Simulation summary

An O atom (bonded to 1 In, 1 Ga and 2 Zn; 3.38 Å from the defect) at an O vacancy holding one H (charge -1; as H on metal; the missing O was bonded to 1 In, 1 Ga and 1 Zn; nearest metals Ga at 1.6 Å, Zn at 1.7 Å, In at 2.5 Å, Zn at 3.2 Å and Ga at 3.2 Å) in non-crystalline In–Ga–Zn oxide with [In]:[Ga]:[Zn] = 1:2:1 was studied in HSE06 on r2SCAN geometries (remark: such values missed their lab check; a learned potential made the glass; metals trap two of the electrons, and in HSE06 such forms are almost never as stable as charge +1), where its quadrupole coupling C_Q of ¹⁷O equals 2.65 MHz. An O atom (neighbours Ga at 1.95 Å (which has 5 O), Ga at 1.99 Å (5 O), In at 2.15 Å (5 O), In at 2.49 Å (5 O); 2.69 Å from the defect) at an O vacancy holding one H (charge +1; as H on metal; the missing O was bonded to 3 In and 1 Ga; nearest metals Ga at 1.9 Å, In at 2.1 Å, In at 2.3 Å, In at 2.7 Å and In at 3.6 Å) in a-In-Ga-O (cation ratio In:Ga = 1:2) was studied in r2SCAN meta-GGA (remark: such values missed their lab check; a learned potential made the glass; the sign means little, as η is near 1), where its quadrupole coupling C_Q of ¹⁷O equals 2.34 MHz and its field-gradient asymmetry η equals 0.97. Within HSE06 on r2SCAN geometries, an O atom (bonded to 3 Ga; 3.68 Å from the defect) at interstitial H (charge +1; as a hydroxyl; nearest metals Ga at 2.5 Å, Zn at 2.6 Å, Ga at 3.2 Å, Zn at 3.3 Å and Ga at 3.3 Å) in a-Ga-Zn-O (cation ratio Ga:Zn = 2:1) (remark: such values missed their lab check; a learned potential made the glass; includes a lasting rearrangement of the glass) is found to have a quadrupole coupling C_Q of ¹⁷O of 6.47 MHz. An O atom (bonded to 2 Ga and 1 Zn; 3.21 Å from the defect) at an O vacancy with one H 2.5 Å away (charge -1; as H on metal; the missing O was bonded to 1 Ga and 2 Zn; the metals nearest to the vacant site are Ga at 1.6 Å, Zn at 1.7 Å, Zn at 2.2 Å, Ga at 2.9 Å and Ga at 3.3 Å) in a-Ga-Zn-O (cation ratio Ga:Zn = 1:1) was studied in HSE06 on r2SCAN geometries (remark: such values missed their lab check; a learned potential made the glass; metals trap two of the electrons), where its quadrupole coupling C_Q of ¹⁷O equals -3.51 MHz. An O atom (bonded to 1 In and 2 Ga; 2.97 Å from the defect) at an O vacancy holding one H (charge -1; as H on metal; the missing O was bonded to 1 In, 1 Ga and 1 Zn; nearest metals In at 1.7 Å, Ga at 1.8 Å, Ga at 2.7 Å, Ga at 3.1 Å and In at 3.7 Å) in non-crystalline In–Ga–Zn oxide with [In]:[Ga]:[Zn] = 3:2:1 was studied in LAK on r2SCAN geometries (remark: such values missed their lab check; a learned potential made the glass; metals trap two of the electrons, and in HSE06 such forms are almost never as stable as charge +1; includes a lasting rearrangement of the glass), where its quadrupole coupling C_Q of ¹⁷O equals 4.92 MHz. Within r2SCAN with semicore states, an O atom (bonded to 2 In and 2 Zn at 1.95 to 2.25 Å) in non-crystalline In–Ga–Zn oxide with [In]:[Ga]:[Zn] = 2:1:3 (defect-free, quenched sample 4) (remark: such values missed their lab check; a learned potential made the glass) is found to have a quadrupole coupling C_Q of ¹⁷O of 1.57 MHz. An O atom (bonded to 3 In and 1 Ga at 1.85 to 2.31 Å) in amorphous In-Ga-Zn oxide (In:Ga:Zn = 10:1:1) (defect-free, quenched sample 5) was studied in r2SCAN with semicore states (remark: such values missed their lab check; a learned potential made the glass), where its quadrupole coupling C_Q of ¹⁷O equals -2.84 MHz. Within r2SCAN meta-GGA, an O atom (bonded to 3 Ga; 3.62 Å from the defect) at an O vacancy with one H 2.5 Å away (charge -1; as H on metal; the missing O was bonded to 3 Ga; the metals nearest to the vacant site are Ga at 1.1 Å, Ga at 1.6 Å, Ga at 2.5 Å, Ga at 3.1 Å and Ga at 3.4 Å) in amorphous Ga2O3 (remark: such values missed their lab check; a learned potential made the glass; metals trap two of the electrons) is found to have a quadrupole coupling C_Q of ¹⁷O of 5.97 MHz and a field-gradient asymmetry η of 0.03. Within r2SCAN meta-GGA, an O atom (bonded to 3 Ga; 2.99 Å from the defect) (the lower in coupling of 2 such) at interstitial H (charge -1; as H on metal; nearest metals Ga at 1.6 Å, Zn at 1.9 Å, Ga at 3.0 Å, Ga at 3.2 Å and Ga at 3.2 Å) in a-Ga-Zn-O (cation ratio Ga:Zn = 5:1) (remark: such values missed their lab check; a learned potential made the glass; usually not the lowest form at this charge) is found to have a quadrupole coupling C_Q of ¹⁷O of 3.73 MHz and a field-gradient asymmetry η of 0.61. An O atom (bonded to 1 In, 1 Ga and 2 Zn; 3.16 Å from the defect) at an O vacancy holding one H (charge -1; as H on metal; the missing O was bonded to 2 In and 2 Zn; nearest metals Zn at 1.7 Å, Zn at 2.0 Å, In at 2.3 Å, In at 2.4 Å and Ga at 3.5 Å) in non-crystalline In–Ga–Zn oxide with [In]:[Ga]:[Zn] = 5:1:3 was studied in HSE06 on r2SCAN geometries (remark: such values missed their lab check; a learned potential made the glass; it may ionize in a larger cell; metals trap two of the electrons, and in HSE06 such forms are almost never as stable as charge +1), where its quadrupole coupling C_Q of ¹⁷O equals -3.67 MHz. An O atom (bonded to 2 In and 2 Zn; 2.90 Å from the defect) at an O vacancy holding two H (charge 0; as two H on metals; the missing O was bonded to 2 In and 2 Zn; nearest metals Zn at 2.1 Å, In at 2.3 Å, In at 2.5 Å, In at 3.0 Å and Zn at 3.3 Å) in a-In-Zn-O (cation ratio In:Zn = 2:1) was studied in r2SCAN meta-GGA (remark: such values missed their lab check; a learned potential made the glass; includes a lasting rearrangement of the glass; the sign means little, as η is near 1), where its quadrupole coupling C_Q of ¹⁷O equals 1.39 MHz and its field-gradient asymmetry η equals 0.92. An O atom (bonded to 3 In; 2.79 Å from the defect) at an O vacancy holding two H (charge +2; as one H on metal and a hydroxyl; the missing O was bonded to 4 In; nearest metals In at 2.1 Å, In at 2.3 Å, In at 2.5 Å, In at 2.6 Å and Ga at 3.3 Å) in non-crystalline In–Ga–Zn oxide with [In]:[Ga]:[Zn] = 4:1:1 was studied in HSE06 on r2SCAN geometries (remark: such values missed their lab check; a learned potential made the glass), where its quadrupole coupling C_Q of ¹⁷O equals 6.32 MHz. An O atom (bonded to 2 In and 2 Zn; 3.04 Å from the defect) at an O vacancy holding one H (charge -1; as H on metal; the missing O was bonded to 2 In and 2 Zn; nearest metals Zn at 1.8 Å, Zn at 2.0 Å, In at 2.1 Å, In at 2.6 Å and Zn at 3.8 Å) in amorphous InGaZnO4 was studied in HSE06 on r2SCAN geometries (remark: such values missed their lab check; a learned potential made the glass; it may ionize in a larger cell; metals trap two of the electrons, and in HSE06 such forms are almost never as stable as charge +1), where its quadrupole coupling C_Q of ¹⁷O equals -3.35 MHz. Within LAK on r2SCAN geometries, an O atom (bonded to 1 In and 3 Zn; 3.14 Å from the defect) at an O vacancy (charge 0; the missing O was bonded to 3 Zn; nearest metals Zn at 1.5 Å, Zn at 1.7 Å, Zn at 1.7 Å, Zn at 2.9 Å and Zn at 3.2 Å) in amorphous In-Zn oxide (In:Zn = 1:2) (remark: such values missed their lab check; a learned potential made the glass) is found to have a quadrupole coupling C_Q of ¹⁷O of 0.97 MHz. Within r2SCAN meta-GGA, an O atom (bonded to 1 In and 2 Zn; 3.64 Å from the defect) at interstitial H (charge -1; as a hydroxyl; nearest metals Zn at 2.4 Å, In at 2.6 Å, Ga at 2.6 Å, In at 2.7 Å and In at 2.9 Å) in non-crystalline In–Ga–Zn oxide with [In]:[Ga]:[Zn] = 3:1:1 (remark: such values missed their lab check; a learned potential made the glass; metals trap two of the electrons, and in HSE06 such forms are almost never as stable as charge +1; includes a lasting rearrangement of the glass) is found to have a quadrupole coupling C_Q of ¹⁷O of 3.99 MHz and a field-gradient asymmetry η of 0.44. Within LAK on r2SCAN geometries, an O atom (bonded to 4 Zn; 3.35 Å from the defect) at an O vacancy holding one H (charge +1; as H on metal; the missing O was bonded to 3 Ga; nearest metals Ga at 1.8 Å, Ga at 1.9 Å, Ga at 2.5 Å, Zn at 3.4 Å and Zn at 3.6 Å) in a-Ga-Zn-O (cation ratio Ga:Zn = 1:2) (remark: such values missed their lab check; a learned potential made the glass; includes a lasting rearrangement of the glass; the sign means little, as η is near 1) is found to have a quadrupole coupling C_Q of ¹⁷O of 1.76 MHz. Within HSE06 on r2SCAN geometries, an O atom (bonded to 3 In and 1 Ga; 2.89 Å from the defect) at an O vacancy holding one H (charge -1; as H on metal; the missing O was bonded to 4 In; nearest metals In at 2.1 Å, In at 2.2 Å, In at 2.3 Å, In at 2.4 Å and Ga at 2.7 Å) in a-In-Ga-O (cation ratio In:Ga = 2:1) (remark: such values missed their lab check; a learned potential made the glass; it may ionize in a larger cell; metals trap two of the electrons, and in HSE06 such forms are almost never as stable as charge +1) is found to have a quadrupole coupling C_Q of ¹⁷O of -2.77 MHz. Within LAK on r2SCAN geometries, an O atom (bonded to 2 In, 1 Ga and 1 Zn at 1.84 to 2.33 Å) in non-crystalline In–Ga–Zn oxide with [In]:[Ga]:[Zn] = 5:1:6 (defect-free, quenched sample 5) (remark: such values missed their lab check; a learned potential made the glass) is found to have a quadrupole coupling C_Q of ¹⁷O of 3.62 MHz. Within r2SCAN meta-GGA, an O atom (bonded to 1 In and 2 Ga; 3.87 Å from the defect) at an O vacancy with two H 4.0 and 5.8 Å away (charge +2; as one H on metal and a hydroxyl; the missing O was bonded to 3 Ga; the metals nearest to the vacant site are Ga at 2.1 Å, Ga at 2.2 Å, Ga at 2.6 Å, Ga at 2.8 Å and Ga at 3.0 Å) in a-In-Ga-O (cation ratio In:Ga = 1:5) (remark: such values missed their lab check; a learned potential made the glass; includes a lasting rearrangement of the glass) is found to have a quadrupole coupling C_Q of ¹⁷O of 5.83 MHz and a field-gradient asymmetry η of 0.47. Within LAK on r2SCAN geometries, an O atom (bonded to 1 In and 2 Ga; 2.61 Å from the defect) at an O vacancy holding two H (charge +2; as one H on metal and a hydroxyl; the missing O was bonded to 2 Ga and 1 Zn; nearest metals Ga at 1.9 Å, Ga at 2.2 Å, Zn at 2.6 Å, Ga at 3.0 Å and Ga at 3.6 Å) in amorphous In-Ga-Zn oxide (In:Ga:Zn = 1:4:1) (remark: such values missed their lab check; a learned potential made the glass) is found to have a quadrupole coupling C_Q of ¹⁷O of 4.88 MHz. An O atom (bonded to 4 Zn; 2.99 Å from the defect) at an O vacancy (charge +2; the missing O was bonded to 4 Zn; nearest metals Zn at 2.1 Å, Zn at 2.6 Å, Zn at 2.7 Å, Zn at 2.8 Å and Zn at 3.4 Å) in a-Ga-Zn-O (cation ratio Ga:Zn = 1:5) was studied in r2SCAN meta-GGA (remark: such values missed their lab check; a learned potential made the glass; the sign means little, as η is near 1), where its quadrupole coupling C_Q of ¹⁷O equals 1.34 MHz and its field-gradient asymmetry η equals 1. An O atom (bonded to 1 In, 1 Ga and 1 Zn; 2.89 Å from the defect) at an O vacancy (charge 0; the missing O was bonded to 1 In and 3 Zn; nearest metals Zn at 1.5 Å, Zn at 1.6 Å, Zn at 1.6 Å, In at 2.4 Å and Zn at 3.6 Å) in non-crystalline In–Ga–Zn oxide with [In]:[Ga]:[Zn] = 1:1:4 was studied in r2SCAN meta-GGA (remark: such values missed their lab check; a learned potential made the glass), where its quadrupole coupling C_Q of ¹⁷O equals 4.52 MHz and its field-gradient asymmetry η equals 0.35. An O atom (bonded to 1 In, 2 Ga and 1 Zn at 1.95 to 2.21 Å) in non-crystalline In–Ga–Zn oxide with [In]:[Ga]:[Zn] = 2:3:1 (defect-free, quenched sample 8) was studied in r2SCAN with semicore states (remark: such values missed their lab check; a learned potential made the glass), where its quadrupole coupling C_Q of ¹⁷O equals -2.88 MHz. Within r2SCAN meta-GGA, an O atom (bonded to 1 In and 2 Ga; 2.92 Å from the defect) at an O vacancy with one H 2.1 Å away (charge -1; as H on metal; the missing O was bonded to 1 In and 2 Ga; the metals nearest to the vacant site are Ga at 1.4 Å, In at 1.7 Å, Ga at 2.5 Å, Ga at 3.4 Å and Ga at 3.4 Å) in amorphous In-Ga oxide (In:Ga = 1:1) (remark: such values missed their lab check; a learned potential made the glass; the structure isn't a minimum in HSE06; metals trap two of the electrons, and in HSE06 such forms are almost never as stable as charge +1; the sign means little, as η is near 1) is found to have a quadrupole coupling C_Q of ¹⁷O of -3.65 MHz and a field-gradient asymmetry η of 0.99. An O atom (bonded to 2 Ga and 1 Zn; 3.08 Å from the defect) at interstitial H (charge -1; as H on metal; nearest metals Zn at 1.7 Å, Ga at 1.7 Å, Zn at 2.6 Å, Ga at 3.2 Å and In at 3.3 Å) in amorphous In-Ga-Zn oxide (In:Ga:Zn = 1:1:2) was studied in r2SCAN meta-GGA (remark: such values missed their lab check; a learned potential made the glass; usually not the lowest form at this charge; includes a lasting rearrangement of the glass), where its quadrupole coupling C_Q of ¹⁷O equals 5.54 MHz and its field-gradient asymmetry η equals 0.60. Within HSE06 on r2SCAN geometries, an O atom (bonded to 3 In and 1 Zn; 2.34 Å from the defect) at an O vacancy holding two H (charge +2; as one H on metal and a hydroxyl; the missing O was bonded to 3 In; nearest metals In at 2.0 Å, In at 2.1 Å, In at 2.3 Å, Zn at 3.4 Å and In at 3.6 Å) in a-In-Zn-O (cation ratio In:Zn = 5:1) (remark: such values missed their lab check; a learned potential made the glass; the sign means little, as η is near 1) is found to have a quadrupole coupling C_Q of ¹⁷O of 1.18 MHz. Within r2SCAN meta-GGA, an O atom (bonded to 2 In and 1 Zn; 2.97 Å from the defect) at an O vacancy (charge 0; the missing O was bonded to 1 In, 1 Ga and 2 Zn; nearest metals Ga at 1.5 Å, Zn at 1.7 Å, Zn at 2.1 Å, In at 2.4 Å and Zn at 3.4 Å) in non-crystalline In–Ga–Zn oxide with [In]:[Ga]:[Zn] = 4:2:3 (remark: such values missed their lab check; a learned potential made the glass) is found to have a quadrupole coupling C_Q of ¹⁷O of 5.24 MHz and a field-gradient asymmetry η of 0.50. An O atom (bonded to 5 Zn; to 4 Zn without the defect; 3.12 Å from the defect) at an O vacancy (charge 0; the missing O was bonded to 1 Ga and 2 Zn; nearest metals Zn at 1.3 Å, Ga at 1.6 Å, Ga at 2.8 Å, Zn at 2.9 Å and Zn at 3.4 Å) in non-crystalline In–Ga–Zn oxide with [In]:[Ga]:[Zn] = 1:3:6 was studied in r2SCAN meta-GGA (remark: such values missed their lab check; a learned potential made the glass), where its quadrupole coupling C_Q of ¹⁷O equals 1.19 MHz and its field-gradient asymmetry η equals 0.81. An O atom (bonded to 1 In and 2 Ga at 1.86 to 2.24 Å) in amorphous In-Ga-Zn oxide (In:Ga:Zn = 1:3:2) (defect-free, quenched sample 8) was studied in LAK on r2SCAN geometries (remark: such values missed their lab check; a learned potential made the glass), where its quadrupole coupling C_Q of ¹⁷O equals 3.44 MHz. Within r2SCAN meta-GGA, an O atom (bonded to 3 In and 1 Ga; 3.71 Å from the defect) at interstitial H (charge -1; as a hydroxyl; nearest metals In at 2.5 Å, In at 2.5 Å, In at 2.6 Å, In at 2.8 Å and In at 3.2 Å) in a-In-Ga-O (cation ratio In:Ga = 3:1) (remark: such values missed their lab check; a learned potential made the glass; metals trap two of the electrons, and in HSE06 such forms are almost never as stable as charge +1; includes a lasting rearrangement of the glass) is found to have a quadrupole coupling C_Q of ¹⁷O of 3.57 MHz and a field-gradient asymmetry η of 0.63. Within HSE06 on r2SCAN geometries, an O atom (bonded to 3 In; 2.93 Å from the defect) at an O vacancy with one H 2.6 Å away (charge -1; as H on metal; the missing O was bonded to 3 In; the metals nearest to the vacant site are In at 1.7 Å, In at 1.8 Å, In at 2.3 Å, In at 3.1 Å and Ga at 3.4 Å) in non-crystalline In–Ga–Zn oxide with [In]:[Ga]:[Zn] = 2:1:1 (remark: such values missed their lab check; a learned potential made the glass; it may ionize in a larger cell; metals trap two of the electrons, and in HSE06 such forms are almost never as stable as charge +1) is found to have a quadrupole coupling C_Q of ¹⁷O of 4.35 MHz.